First-principles data

crystal; symmetry; method; remark; energy of mixing ΔE_mix (reference states: BiInO₃ and LaInO₃, both in space group Pnma) [meV/atom]
LaBi₃In₄O₁₂; #6; PBEsol+D3; doubtful: it includes the strain energy of another functional's geometry; -3.282